DFT results

crystal, symmetry, theory, result, observed
Ba₅P₂O₂, "Fmmm, #69", r²SCAN+rVV10, first moment of the normalized barium partial phonon density of states 84 cm^-1; first moment of the normalized phosphorus partial phonon density of states 171 cm^-1; first moment of the normalized oxygen partial phonon density of states 263 cm^-1, -
CrOCl, "Pmmn, #59", r²SCAN+U+rVV10, first moment of the normalized chromium partial phonon density of states 302 cm^-1; first moment of the normalized oxygen partial phonon density of states 495 cm^-1; first moment of the normalized chlorine partial phonon density of states 210 cm^-1, -
CdO, "I4/mcm, #140", r²SCAN, first moment of the normalized phonon density of states 240 cm^-1; Debye temperature from the mean phonon frequency 461 K; largest gap in the phonon spectrum 0 cm^-1; zero-point vibrational energy (ZPVE) 44.7 meV/atom; specific heat at constant volume at 298 K 0.339 kJ/(kg K), "CdO (cubic, Fm-3m): Debye temperature 415 K"
SrCrF₄, "I4/mcm, #140", r²SCAN+U, first moment of the normalized strontium partial phonon density of states 150 cm^-1; first moment of the normalized chromium partial phonon density of states 237 cm^-1; first moment of the normalized fluorine partial phonon density of states 270 cm^-1, -
BaSrNiWO₆, "F4̄3m, #216", r²SCAN+U, first moment of the normalized barium partial phonon density of states 122 cm^-1; first moment of the normalized strontium partial phonon density of states 103 cm^-1; first moment of the normalized nickel partial phonon density of states 218 cm^-1; first moment of the normalized tungsten partial phonon density of states 199 cm^-1; first moment of the normalized oxygen partial phonon density of states 415 cm^-1, -
AgGaCr₄S₈, "F4̄3m, #216", r²SCAN, first moment of the normalized silver partial phonon density of states 100 cm^-1; first moment of the normalized gallium partial phonon density of states 172 cm^-1; first moment of the normalized chromium partial phonon density of states 233 cm^-1; first moment of the normalized sulfur partial phonon density of states 276 cm^-1, -
BaMgSi, "Pnma, #62", r²SCAN, first moment of the normalized barium partial phonon density of states 80 cm^-1; first moment of the normalized magnesium partial phonon density of states 198 cm^-1; first moment of the normalized silicon partial phonon density of states 201 cm^-1, -
half-Heusler ScPdSb, -, r²SCAN, first moment of the normalized scandium partial phonon density of states 206 cm^-1; first moment of the normalized palladium partial phonon density of states 132 cm^-1; first moment of the normalized antimony partial phonon density of states 137 cm^-1, -
C₂H₃N₃S, "P2₁/c, #14", r²SCAN+rVV10, first moment of the normalized carbon partial phonon density of states 833 cm^-1; first moment of the normalized hydrogen partial phonon density of states 1662 cm^-1; first moment of the normalized nitrogen partial phonon density of states 671 cm^-1; first moment of the normalized sulfur partial phonon density of states 299 cm^-1, -
Na4Mg(SCN)6, P-31c, r²SCAN, first moment of the normalized sodium partial phonon density of states 129 cm^-1; first moment of the normalized magnesium partial phonon density of states 300 cm^-1; first moment of the normalized carbon partial phonon density of states 757 cm^-1; first moment of the normalized nitrogen partial phonon density of states 562 cm^-1; first moment of the normalized sulfur partial phonon density of states 220 cm^-1, -
Dy₂S₃, "Pnma, #62", r²SCAN, first moment of the normalized dysprosium partial phonon density of states 106 cm^-1; first moment of the normalized sulfur partial phonon density of states 240 cm^-1, -
WOI₃, "P4₂/mnm, #136", r²SCAN+U+rVV10, first moment of the normalized phonon density of states 172 cm^-1; Debye temperature from the mean phonon frequency 330 K; largest gap in the phonon spectrum 112 cm^-1; zero-point vibrational energy (ZPVE) 32.0 meV/atom; specific heat at constant volume at 298 K 0.197 kJ/(kg K), -